Computed values

Within r2SCAN+rVV10, orthorhombic CrPdAs (Pnma, No. 62) is found to have a density of states within about 0.4 eV of the Fermi energy of 0.327 states/eV per atom, a spin polarization near the Fermi level of 27.86 % and a largest single-site spin moment (m_max) of 3.422 μ_B.
hexagonal Nb2MoVS8 (P-6m2, No. 187) was studied in r2SCAN+D3(BJ)-ATM, where its density of states within about 0.4 eV of the Fermi energy equals 0.278 states/eV per atom, its spin polarization near the Fermi level equals -36.10 % and its largest single-site spin moment (m_max) equals 1.014 μ_B.
Cd substituting for Ag (site 1 of 2) in CaAg6In6 (C2/m) (1 in 12) was studied in DFT-r2SCAN, where its density of states within about 0.4 eV of the Fermi energy equals 0.309 states/eV per atom.
A neutral Zr vacancy (8-fold site) in Zr3Pd4Sb4 (P1) (33-atom cell) was studied in r2SCAN+SOC, where its density of states within about 0.4 eV of the Fermi energy equals 0.438 states/eV per atom.
Ag12In3Sn (Fmmm) was studied in DFT-r2SCAN, where its density of states within about 0.4 eV of the Fermi energy equals 0.297 states/eV per atom.
tetragonal Ba2Al7Ge (P-4m2, No. 115) was studied in r2SCAN+rVV10+SOC, where its density of states within about 0.4 eV of the Fermi energy equals 0.259 states/eV per atom.
Within DFT-r2SCAN, a neutral Mo-on-Ta antisite in TaMo4 (I4/mmm) (25-atom cell) is found to have a density of states within about 0.4 eV of the Fermi energy of 0.491 states/eV per atom.
Within DFT-PBEsol, a neutral oxygen interstitial in trigonal BaPtBiO6 (P312, No. 149) (27 atoms/cell) is found to have a density of states within about 0.4 eV of the Fermi energy of 0.566 states/eV per atom.
Within r2SCAN+SOC, Nb6WC2N5 (P1) is found to have a density of states within about 0.4 eV of the Fermi energy of 0.298 states/eV per atom.
A neutral Y vacancy (3-fold site) in Y10Ga3As3 (P-62m) (32-atom cell) was studied in DFT-PBEsol, where its density of states within about 0.4 eV of the Fermi energy equals 0.809 states/eV per atom.
Magnesium at the titanium position in orthorhombic CaTi2O4 (Cmcm, No. 63) (substituted fraction x = 1/12) was studied in DFT-r2SCAN, where its density of states within about 0.4 eV of the Fermi energy equals 0.363 states/eV per atom.
Within DFT-r2SCAN, tetragonal Hf3Ru4Fe (P4/mmm, No. 123) is found to have a density of states within about 0.4 eV of the Fermi energy of 0.299 states/eV per atom, a spin polarization near the Fermi level of 16.58 % and a largest single-site spin moment (m_max) of 3.479 μ_B.
Within rev-vdW-DF2, Ta7Se12 (C2/m) is found to have a density of states within about 0.4 eV of the Fermi energy of 0.505 states/eV per atom.
Within HSE12, a neutral vacant copper site in tetragonal NiCuZnAl (P4mm, No. 99) (32 atoms/cell) is found to have a density of states within about 0.4 eV of the Fermi energy of 0.241 states/eV per atom.
Within DFT-r2SCAN, indium at the vanadium position (site 2 of 2) in orthorhombic WV2IrO8 (Imm2, No. 44) (substituted fraction x = 1/6) is found to have a density of states within about 0.4 eV of the Fermi energy of 0.189 states/eV per atom, a spin polarization near the Fermi level of 76.17 %, a total magnetic moment per cell of 7 μ_B and a largest single-site spin moment (m_max) of 1.442 μ_B.
monoclinic Sn3S4Te2 (C2/m, No. 12) was studied in optB88-vdW, where its density of states within about 0.4 eV of the Fermi energy equals 0.228 states/eV per atom.
Fluorine at the sulfur position in NiAs-type titanium monosulfide (substituted fraction x = 1/18) was studied in DFT-r2SCAN, where its density of states within about 0.4 eV of the Fermi energy equals 0.671 states/eV per atom.
Within DFT-r2SCAN, hexagonal SrNi2Zn3 (P6/mmm, No. 191) is found to have a density of states within about 0.4 eV of the Fermi energy of 0.474 states/eV per atom, an isotropic shear modulus μ (Hill approximation) of 40.70 GPa, a polycrystalline Young's modulus (Hill) of 106.0 GPa, a C11 of 128.0 GPa, a C12 of 48.90 GPa and a C13 of 77.44 GPa.
Within HSE06+D3(BJ), monoclinic NbW2S3TeSe2 (Cm, No. 8) is found to have a density of states within about 0.4 eV of the Fermi energy of 0.233 states/eV per atom.
Silver at the platinum position in orthorhombic platinum silicide (Pnma, No. 62) (substituted fraction x = 1/16) was studied in DFT-HSE06, where its density of states within about 0.4 eV of the Fermi energy equals 0.211 states/eV per atom.
Antimony at the arsenic position in hexagonal Zr5Pb3As (P6_3/mcm, No. 193) (substituted fraction x = 1/4) was studied in DFT-HSE06, where its density of states within about 0.4 eV of the Fermi energy equals 0.395 states/eV per atom.
Within HSE03, orthorhombic Ca5Cu2Cd (Fmmm, No. 69) is found to have a density of states within about 0.4 eV of the Fermi energy of 0.595 states/eV per atom.
Pt substituting for Ir in UIrSi3 (I4mm) (1 in 5) was studied in OFR2, where its density of states within about 0.4 eV of the Fermi energy equals 0.783 states/eV per atom, its spin polarization near the Fermi level equals 55.41 %, its total magnetic moment per cell equals 12.41 μ_B and its largest single-site spin moment (m_max) equals 2.265 μ_B.
Within DFT-HSE06, gallium at the zinc position (next to 4 Ta and 8 Zn) in tetragonal TaZn3 (P4/mmm, No. 123) (substituted fraction x = 1/24) is found to have a density of states within about 0.4 eV of the Fermi energy of 0.227 states/eV per atom.
Iron at the cobalt position (site 1 of 2) in tetragonal Mn2IrCo2NiGa2 (P-4m2, No. 115) (substituted fraction x = 1/8) was studied in DFT-r2SCAN, where its density of states within about 0.4 eV of the Fermi energy equals 0.450 states/eV per atom, its spin polarization near the Fermi level equals 33.57 %, its total magnetic moment per cell equals 36.55 μ_B and its largest single-site spin moment (m_max) equals 3.427 μ_B.
Within DFT-r2SCAN, magnesium at the indium position in damiaoite (PtIn2) (substituted fraction x = 1/16) is found to have a density of states within about 0.4 eV of the Fermi energy of 0.391 states/eV per atom.
orthorhombic La2Pd2Cu (Immm, No. 71) was studied in DFT-PBEsol, where its density of states within about 0.4 eV of the Fermi energy equals 0.742 states/eV per atom.
Within DFT-r2SCAN, indium at the gallium position (site 2 of 3) in orthorhombic Ca2ZnGa4Al3 (C222, No. 21) (substituted fraction x = 1/12) is found to have a density of states within about 0.4 eV of the Fermi energy of 0.208 states/eV per atom.
Within DFT-PBEsol, niobium at the hafnium position in tetragonal Sc5HfCu4 (P4/mmm, No. 123) (substituted fraction x = 1/4) is found to have a density of states within about 0.4 eV of the Fermi energy of 0.915 states/eV per atom.
Within DFT-PBEsol, tetragonal HfIn2 (I4_1/amd, No. 141) is found to have a density of states within about 0.4 eV of the Fermi energy of 0.384 states/eV per atom, an isotropic shear modulus μ (Hill approximation) of 47.63 GPa, a polycrystalline Young's modulus (Hill) of 122.5 GPa, a C11 of 145.7 GPa, a C12 of 73.61 GPa and a C13 of 66.73 GPa.
Platinum at the palladium position (site 3 of 3) in trigonal HfPd3Te7Se (P3m1, No. 156) (substituted fraction x = 1/9) was studied in DFT-PBEsol, where its density of states within about 0.4 eV of the Fermi energy equals 0.431 states/eV per atom.
Within vdW-DF3-opt2, hexagonal Mg3PdAl3Ge2 (P-62m, No. 189) is found to have a density of states within about 0.4 eV of the Fermi energy of 0.239 states/eV per atom.